Computed values

Ni3SrO4 (Cmmm), at the lattice parameters of SrCu3O4; r2SCAN meta-GGA; net spin moment: 0.25 μB per atom
U2O2Te (I4/mmm); GGA-PBEsol; net spin moment: 1.19 μB per atom